DFT results

Task: estimate the DFT (r2SCAN) result for Pd2SbTe (No. 187).
Answer: density 9.03 g/cm³, energy above competing phases 7 meV/atom, cohesive energy 3.65 eV/atom and states at Fermi level 0.49 per eV per atom

Q: What does DFT (r2SCAN) give for Mg3HgTe4 (No. 215)?
A: The density is 4.77 g/cm³, the energy above competing phases is 9 meV/atom and the cohesive energy is 2.67 eV/atom.